DFT results

Task: estimate the DFT-r2SCAN result for MgAgGa3 in P21/m.
Answer: average Mg Bader charge 1.57 e, average Ag Bader charge -0.74 e and average Ga Bader charge -0.28 e

Task: estimate the DFT-r2SCAN result for IrYCa in F-43m.
Answer: average Ca Bader charge 1.22 e, average Y Bader charge 1.51 e and average Ir Bader charge -2.73 e

Q: What does DFT-r2SCAN give for YAgZnAl in F-43m?
A: The average Y Bader charge is 1.56 e, the average Ag Bader charge is -1.15 e, the average Zn Bader charge is -0.74 e and the average Al Bader charge is 0.33 e.

Task: estimate the r2SCAN+rVV10 result for C8H8F6N2O4S2 in Cc.
Answer: average C Bader charge 0.72 e, average H Bader charge 0.12 e, average O Bader charge -1.37 e, average N Bader charge -1.32 e, average S Bader charge 2.71 e and average F Bader charge -0.67 e

Task: estimate the r2SCAN+U result for CoSb3P6O24 in P1.
Answer: average Co Bader charge 1.97 e, average Sb Bader charge 3.29 e, average P Bader charge 3.91 e and average O Bader charge -1.47 e

Task: estimate the DFT-r2SCAN result for Tb3SbO7 in Cmcm.
Answer: average Tb Bader charge 2.22 e, average Sb Bader charge 3.08 e and average O Bader charge -1.39 e

Q: What does DFT-r2SCAN give for IrSr3C4 in C2/m?
A: The average Sr Bader charge is 1.44 e, the average Ir Bader charge is -0.74 e and the average C Bader charge is -0.89 e.

Q: What does r2SCAN+rVV10 give for Ba3Se4I2 in C2/c?
A: The average Ba Bader charge is 1.47 e, the average Se Bader charge is -0.73 e and the average I Bader charge is -0.75 e.

Q: What does DFT-r2SCAN give for NaBaUN3 in C2/c?
A: The average Na Bader charge is 0.83 e, the average Ba Bader charge is 1.44 e, the average U Bader charge is 2.36 e and the average N Bader charge is -1.55 e.

Task: estimate the DFT-r2SCAN result for MgCrTiS4 in Imma.
Answer: average Mg Bader charge 1.67 e, average Cr Bader charge 1.43 e, average Ti Bader charge 1.76 e and average S Bader charge -1.21 e

Task: estimate the DFT-r2SCAN result for PtSrF6 in R-3m.
Answer: average Sr Bader charge 1.78 e, average Pt Bader charge 2.02 e and average F Bader charge -0.63 e

Task: estimate the r2SCAN+rVV10 result for Ag5KCl8 in P-1.
Answer: average K Bader charge 0.89 e, average Ag Bader charge 0.71 e and average Cl Bader charge -0.56 e

Q: What does DFT-r2SCAN give for Sr2Rh3PdAs4 in P-4m2?
A: The average Sr Bader charge is 1.41 e, the average Rh Bader charge is -0.44 e, the average Pd Bader charge is -0.31 e and the average As Bader charge is -0.30 e.

Q: What does DFT-r2SCAN give for CaSn3O(PO4)3 in P21/m?
A: The average Ca Bader charge is 1.71 e, the average Sn Bader charge is 2.08 e, the average P Bader charge is 3.86 e and the average O Bader charge is -1.50 e.

Task: estimate the DFT-r2SCAN result for Ti2Sr2Sb2OF2 in I4/mmm.
Answer: average Sr Bader charge 1.59 e, average Ti Bader charge 1.45 e, average Sb Bader charge -1.47 e, average O Bader charge -1.40 e and average F Bader charge -0.87 e

Task: estimate the DFT-r2SCAN result for Nb2PbO6 in R3.
Answer: average Pb Bader charge 1.47 e, average Nb Bader charge 2.87 e and average O Bader charge -1.20 e

Task: estimate the r2SCAN+rVV10 result for CoCrSe4 in P2/m.
Answer: average Co Bader charge 0.56 e, average Cr Bader charge 1.18 e and average Se Bader charge -0.43 e

Task: estimate the DFT-r2SCAN result for RhPd3Si2 in Pmc21.
Answer: average Rh Bader charge -0.37 e, average Pd Bader charge -0.47 e and average Si Bader charge 0.89 e

Task: estimate the DFT-r2SCAN result for GaPt3Y2Ge4 in P-4m2.
Answer: average Y Bader charge 1.80 e, average Pt Bader charge -1.36 e, average Ga Bader charge 0.30 e and average Ge Bader charge 0.04 e

Task: estimate the r2SCAN+rVV10 result for CoY6I10 in P-1.
Answer: average Y Bader charge 1.68 e, average Co Bader charge -2.89 e and average I Bader charge -0.72 e

Q: What does DFT-r2SCAN give for Tc2CdBa3O9 in P-3m1?
A: The average Ba Bader charge is 1.60 e, the average Cd Bader charge is 1.37 e, the average Tc Bader charge is 2.29 e and the average O Bader charge is -1.20 e.

Q: What does DFT-r2SCAN give for Hf2Ta3Ru in P63/mmc?
A: The average Hf Bader charge is 1.29 e, the average Ta Bader charge is -0.21 e and the average Ru Bader charge is -1.96 e.

Q: What does r2SCAN+rVV10 give for Ta2CrSeS5 in Cm?
A: The average Cr Bader charge is 1.21 e, the average Ta Bader charge is 1.91 e, the average Se Bader charge is -0.66 e and the average S Bader charge is -0.87 e.

Q: What does DFT-r2SCAN give for GaCrFe2 in F-43m?
A: The average Fe Bader charge is -0.09 e, the average Cr Bader charge is 0.51 e and the average Ga Bader charge is -0.33 e.